{"formula": "Ca2ZrTiO6", "sg": "No. 123", "xc": "r2SCAN", "remark": "doubtful", "electron effective mass [m_e]": 0.72}
{"formula": "SnMo2Se2Te4", "sg": "P3m1", "xc": "rVV10", "heat of formation [eV per atom]": -0.1}
{"formula": "WMoC", "sg": "No. 29", "case": "+0.8% uniaxial strain along [001]", "xc": "r2SCAN", "lattice parameter a [Å]": 6.065, "b [Å]": 4.710, "c [Å]": 5.256, "D_calc [g/cm^3]": 12.91, "average distance from each atom to its closest neighbor [Å]": 2.106, "minimum first-shell distance around C [Å]": 2.104}
{"formula": "Co4Ga3Ge", "sg": "R-3m", "xc": "r2SCAN", "polycrystalline shear wave velocity [km s⁻¹]": 2.964, "Θ_D (elastic) [K]": 435.3}
{"formula": "C15 ZrCo2", "case": "+1.5% biaxial strain in the (001) plane, other dimensions held", "xc": "LDA", "electronic density of states near the Fermi level (within about 0.2 eV) [states/eV per atom]": 1.323}
{"formula": "NbCo5", "sg": "No. 65", "case": "spins alternating (100) planes", "xc": "MS-PBEl", "net spin moment [μB/atom]": 0.0}
{"formula": "Rb2SiAsP", "sg": "Ima2", "xc": "LAK", "remark": "doubtful: it includes the strain energy of another functional's geometry", "heat of formation [eV per atom]": -0.6}
{"formula": "AlCu5", "sg": "No. 10", "xc": "EAM (force field)", "remark": "doubtful: it relaxed to a cell whose proportions differ from the given one's by over 8%; without LO-TO splitting", "ω_max(Γ) [cm^-1]": 316}
{"formula": "SiC2N4", "sg": "No. 224", "case": "+2% biaxial strain in the (001) plane", "xc": "vdW-DF2", "strain-induced change in total energy [meV/atom]": -0.926, "mean biaxial stress (tension positive) [GPa]": -0.398}
{"formula": "ZrTiN2", "sg": "No. 8", "xc": "r2SCAN", "calculated electronic band gap [eV]": 0.0}
{"formula": "Al2TeSe2", "sg": "No. 1", "xc": "r2SCAN", "remark": "doubtful", "hole effective mass m_h* harmonically averaged over directions [m_e]": 0.633}
{"formula": "C14H10Cl4FeO2S7", "sg": "No. 2", "case": "at 4 GPa", "xc": "TASK", "calculated electronic band gap [eV]": 0.5}
{"formula": "TeP2O6F2", "sg": "No. 147", "case": "+1% biaxial strain in the (0001) plane", "xc": "HSE06+D3", "calculated min. direct gap [eV]": 5.050, "strain-induced change in total energy [meV/atom]": 0.247, "mean biaxial stress (tension positive) [GPa]": 0.512}
{"formula": "SrGaBi2", "sg": "No. 123", "xc": "HSE06", "electronic density of states near the Fermi level (within about 0.2 eV) [states/eV per atom]": 0.285, "average Fermi velocity [10⁵ m/s]": 10.27}
{"formula": "ScBN2", "sg": "No. 160", "xc": "r2SCAN", "average volume per atom [A^3/atom]": 10}
{"formula": "Cs2PbCl2At2", "sg": "I4/mmm", "xc": "PET-MAD-S 1.6 (machine-learned potential)", "second-order elastic constant C44 [GPa]": 6.02, "Poisson's ratio (Voigt–Reuss–Hill average)": 0.235}